DFT results

Cu3ZnRe6AsTe3S7 (space group #161) by DFT (r2SCAN) → magnetization M 0.0 μ_B/atom
V2W3O12 (space group Pbcn) by r2SCAN+U → magnetization M 0.0 μ_B/atom
ScCrTe3 (space group #182) by hybrid DFT (HSE06) (remark: the magnetic order is undecided) → magnetization M 0.0 μ_B/atom
CsFe4Te4 (space group #65) by DFT (r2SCAN) → magnetization M 0.0 μ_B/atom